Computed values

When Rb2PtAs2 [No. 63] is calculated with r2SCAN+rVV10, the density is 5.73 g/cm³, the energy above competing phases is -10 meV/atom and the cohesive energy is 3.38 eV/atom.
We ran PBEsol on Nb12AlSiSb2 [No. 202] and found that its density is 8.46 g/cm³ and its states at Fermi level is 1.31 per eV per atom.
When anti-K2NiF4-type Sr4Sb2O is calculated with r2SCAN, the density is 4.72 g/cm³, the energy above competing phases is -72 meV/atom and the cohesive energy is 3.98 eV/atom.
We ran r2SCAN+rVV10 on K2Se2 [Cmce] and found that its density is 2.99 g/cm³ and its cohesive energy is 2.90 eV/atom.
When TiTaS2 [No. 187] is calculated with r2SCAN, the density is 8.08 g/cm³, the energy above competing phases is 102 meV/atom, the cohesive energy is 5.90 eV/atom and the states at Fermi level is 0.55 per eV per atom.
When KNH2 [P21/m] is calculated with optB86b-vdW, the density is 1.77 g/cm³ and the energy above competing phases is -79 meV/atom. In experiments on it, the density is 1.64 g/cm³ (298 K).
We ran r2SCAN on NbBeSi [No. 189] and found that its density is 5.45 g/cm³, its cohesive energy is 5.35 eV/atom and its states at Fermi level is 0.454 per eV per atom.
When Li4ZnO3 [No. 5] is calculated with r2SCAN, the density is 3.22 g/cm³, the energy above competing phases is 23 meV/atom and the cohesive energy is 3.93 eV/atom.
We ran r2SCAN on LiRh2Al [No. 225] and found that its density is 7.87 g/cm³, its energy above competing phases is 29 meV/atom, its cohesive energy is 4.70 eV/atom and its states at Fermi level is 0.49 per eV per atom.
When 1T-LiTiS2 is calculated with r2SCAN, the density is 3.04 g/cm³.
We ran r2SCAN on SrMgZn4P4 [No. 11] and found that its density is 4.36 g/cm³, its energy above competing phases is 22 meV/atom and its cohesive energy is 2.93 eV/atom.
When Li2CdSiO4 [No. 121] is calculated with r2SCAN, the density is 4.23 g/cm³ and the cohesive energy is 4.91 eV/atom.